r2SCAN run on Lu2Zn6Th2O6S7 in P-4m2 finished: density = 6.08 g/cm³, energy above competing phases = 40 meV/atom, cohesive energy = 5.21 eV/atom
r2SCAN+rVV10 run on LiB4N4 in C2/m, (301) surface finished: work function = 2.79 eV
HSEsol run on Li2SeBr6 in P4_2/mnm finished: energy of formation = -0.76 eV/atom
r2SCAN run on La2ScZrN4 in P-3m1 finished: density = 6.75 g/cm³, energy above competing phases = 88 meV/atom, cohesive energy = 6.32 eV/atom, states at Fermi level = 0.23 per eV per atom
r2SCAN run on YWSi in P4/nmm (remark: the magnetic order is undecided) finished: largest atomic moment = 0.13 μB, magnetisation = 0.07 T, size of the spin polarisation at Fermi level = 41 %
LDA run on Mo6NiZn3N2 in P2_1, compare: mixture finished: volume in LDA = 12.24 Å³ per atom, formation energy in LDA = -0.361 eV per atom
r2SCAN run on FeCo2Ni2 in I4/mmm finished: largest atomic moment = 2.97 μB, magnetisation = 1.72 T, size of the spin polarisation at Fermi level = 51 %, lead of parallel spins over the best other order = 87 meV per magnetic atom
HSE06 run on perrhenic anhydride (Re2O7) in P2_1/c finished: theoretical band gap = 4.30 eV
the study of a defect (r2SCAN, against HSE06's band edges, with one trapped carrier's self-interaction removed) run on SrHgO2 in R-3m, K_Sr defect finished: defect's formation energy in mid-gap, under the growth that favours it = 0.89 eV
r2SCAN run on Mo2FeAl3 in R-3m finished: net moment = 0.27 μB/atom
r2SCAN+rVV10 run on Al16Sb19 in R3, (0001)-oriented surface (remark: may be polar) finished: surface energy = 0.86 J/m2
r2SCAN run on Ti2Ga5Ge in Cmmm finished: net moment = 0.00 μB/atom
r2SCAN run on SrSn3F12 in P-1 finished: net moment = 0.00 μB/atom
r2SCAN run on Zn2Ga2S5 in P1, (001)-oriented surface (remark: may be polar) finished: surface energy = 0.69 J/m2
r2SCAN+rVV10 run on diarsenic pentasulfide (As2S5) in Fdd2, (111)-oriented surface (remark: may be polar) finished: surface energy = 0.27 J/m2
r2SCAN run on Pd7IrS8 in P-4 finished: energy of formation = -0.41 eV/atom
PBEsol run on Ba2Sc2O5 in P4/mmm, (001)-oriented surface finished: surface energy = 0.73 J/m2
r2SCAN run on CsHf3B9 in P-3m1 finished: energy of formation = -0.54 eV/atom
PBEsol run on CeYN2 in R-3m, single oxygen impurity atom finished: heat of solution of O on N's site = -6.04 eV, heat of solution of O on N's site at saturation = 0.15 eV, change of volume by one atom of O on N's site = -1.5 Å³
r2SCAN run on Bi8Ge3O18 in P1 finished: energy of formation = -1.41 eV/atom
r2SCAN run on La4Cu3Si3Br in P-6m2 finished: density = 5.89 g/cm³, cohesive energy = 4.76 eV/atom, states at Fermi level = 0.663 per eV per atom
HSE06 run on K2Sb4O11 in R-3c finished: theoretical band gap = 2.49 eV
r2SCAN run on HfOsIrAl in F-43m finished: net moment = 0.00 μB/atom
r2SCAN+rVV10 run on NaCaHO in Cm finished: net moment = 0.00 μB/atom
HSE06 run on ThTe3O8 in Ia-3 finished: net moment = 0.00 μB/atom
r2SCAN run on NiBe in Pm-3m, (210) surface finished: surface energy = 2.76 J/m2
r2SCAN run on Nb2ReRuAu2 in Pmma finished: volume = 16.5 Å³/atom
r2SCAN run on Na3H5Se4O16 in P-1 finished: electronic permittivity by r2SCAN = 2.42
r2SCAN run on neodymium orthotantalate (NdTaO4) in P2/c finished: shear modulus = 72 GPa, Young's modulus = 187 GPa
r2SCAN run on Ta6B4C5 in C2/m, no spin finished: density = 12.98 g/cm³, cohesive energy = 7.92 eV/atom, states at Fermi level = 0.271 per eV per atom
r2SCAN run on AgHg2GaS4 in I-42m, (001)-oriented surface finished: ionization energy = 5.69 eV
r2SCAN run on Hg in P4/mmm finished: energy of formation = 0.01 eV/atom